Calculated properties

formula  space group  case  theory  remark  result
ZrNbVN3  Imm2  -2.4% biaxial strain in the (001) plane  AM05  -  near-Fermi-level density of states (DOS, window half-width ≈ 0.2 eV) 0.496 states/eV per atom; maximum local spin moment 0.000 μ_B
W2GeSn3  Cm  +4.5% shear strain between [010] and [001]  GGA-PBEsol  -  near-Fermi-level density of states (DOS, window half-width ≈ 0.2 eV) 0.308 states/eV per atom; total energy per atom referenced to zero strain 15.89 meV per atom; shear stress 6.257 GPa
intermetallic Zr2Co2Li  Immm  -3% uniaxial strain along [010]  mBEEF  doubtful: the average over energy may be far from the value at the Fermi level itself, and can even change the other way  near-Fermi-level density of states (DOS, window half-width ≈ 0.2 eV) 0.810 states/eV per atom
In2Te  Cmcm  at 2 GPa  GGA-PBEsol  -  near-Fermi-level density of states (DOS, window half-width ≈ 0.2 eV) 0.408 states/eV per atom
NiMoH6  R-3m  -  WC  -  near-Fermi-level density of states (DOS, window half-width ≈ 0.2 eV) 0.348 states/eV per atom
scandium vanadium iron carbide (ScVFe2C)  P4/mmm  -  PBEsol+SOC  -  near-Fermi-level density of states (DOS, window half-width ≈ 0.2 eV) 1.310 states/eV per atom
Co3PdGeSi3  R3  -  WC  -  near-Fermi-level density of states (DOS, window half-width ≈ 0.2 eV) 0.440 states/eV per atom
Ni4Rh5Cu  P4/mmm  -  r²SCAN  doubtful: a missing or small moment may come from starting with too little spin, or none  near-Fermi-level density of states (DOS, window half-width ≈ 0.2 eV) 1.408 states/eV per atom